First-principles data

Calculations on gaseous SnF3(NH2) (name: amidotrifluorotin) with B2GP-PLYP-D3(BJ)//ωB97X-D3(BJ) (remark: not checked against measurements) yield a vertical IP of 11.53 eV, an adiabatic ionisation potential (AIP) of 10.46 eV, a vertical electron affinity EA_v of 0.72 eV, an EA (adiabatic) of 1.74 eV and an anion vertical electron detachment energy (VEDE) of 3.30 eV.
With DFT-r2SCAN, we obtain for an O atom (bonded to 1 In and 2 Zn; 3.53 Å from the defect) at interstitial H (charge +1; as a hydroxyl; nearest metals Ga at 2.5 Å, Zn at 2.5 Å, Zn at 2.5 Å, Zn at 2.6 Å and Ga at 3.0 Å) in amorphous InGaZnO4 (remark: not checked against measurements; a learned potential made the glass; without the cell's charged background, about 0.2 eV higher per unit of positive charge; with the core hole its sign may differ) an initial-state ΔBE(O 1s) vs. the O mean in the defect-free film of -0.69 eV and an initial-state O 1s core-level binding energy shift relative to the same atom in the defect-free structure of -0.03 eV.
Calculations on the reaction Hf(NMe2)4 → HfC8H24N4(H)* (in which the surface's O-H bond parts, with what it took from the surface in brackets; Hf(NMe2)4 = tetrakis(dimethylamido)hafnium) at a full inhibitor layer of pyrrole (bound by pyrrole + OH* → C4H4N* + H2O; 3.3 per nm²), less one molecule per cell, on amorphous HfO2 surface bearing 6.7 OH groups per nm² (1.19 nm² surface unit cell) with optB88-vdW//r2SCAN+rVV10 (remark: not checked against measurements; from a constrained structure, not a true saddle; one patch of a glass that a learned potential made) yield a saddle-point energy relative to the isolated reactants of -1.72 eV and a ΔETS, inhibited minus uninhibited surface, each at its best site of 0.56 eV.
With HISS, we obtain for B on Si's site next to interstitial H in beta-Si3N4 in P63/m (net spin 1 μB at charge -1 and 0 μB at charge -2, in a metastable form at charge -2) (remark: one charge is never the lowest (negative U); it has rearranged away from the named sites; the pair isn't bound at some charges; one vibration describes it poorly; such values missed their lab check) a Huang–Rhys factor in charge state -1, starting from the geometry of charge state -2 of 41, an effective phonon frequency ħΩ for charge state -1 in the -1/-2 configuration coordinate diagram of 56 meV, a Huang–Rhys factor in charge state -2, starting from the geometry of charge state -1 of 16, an effective phonon frequency ħΩ for charge state -2 in the -1/-2 configuration coordinate diagram of 107 meV, a free-to-bound emission linewidth at 0 K (electron capture in charge state -1) of 0.47 eV and a FWHM at 0 K of the luminescence from hole capture by a centre of charge -2 of 0.68 eV.
With TASK, we obtain for a stack of SiO2 on diamond(111) (interface 1) (remark: one small model of the interface; the same calculation in HSE06 missed its lab check) a valence band offset (VBM of diamond less that of amorphous SiO2) of 3.92 eV and a conduction band offset (CBM of amorphous SiO2 less that of diamond) of 0.26 eV.
With PBEsol ΔSCF on r2SCAN+rVV10 geometries, we obtain for a Cl atom (bonded to 3 Rh of the surface) of reacted WCl6 (split into Cl5W (on Rh) and Cl (on Rh)) on adsorbate-free Rh (111) facet (at a coverage of 1.01/nm²) (remark: not checked against measurements; other products may be lower) a chemical shift of the chlorine 2p3/2 binding energy relative to chlorine bonded to tungsten in WCl6 vapour, corrected by adding the work function of the adsorbate-free surface of -1.71 eV.
Calculations on the gas-phase reaction GaH2(OiPr) → GaH2(OH) + propene with ωB97M-V//PBE0-D3(BJ) (remark: not checked against measurements) yield a reaction enthalpy ΔHr at T = 298 K of 58.3 kJ/mol, a reaction Gibbs energy, ΔrG, at T = 298 K and p = 1 bar of 8 kJ/mol, a reaction Gibbs energy, ΔrG, at T = 500 K and p = 1 bar of -27 kJ/mol and a reaction Gibbs energy, ΔrG, at T = 700 K and p = 1 bar of -62 kJ/mol.
With optB88-vdW//PBE0-D3(BJ), we obtain for the gas-phase reaction Hf(CH3)2Cp2 → Hf(cyclo[CCHCHCHCH])(CH3)Cp + CH4 (remark: the same calculation in ωB97M-V missed its lab check on main-group barriers) a one-step enthalpy of activation, 298 K of 227.8 kJ/mol.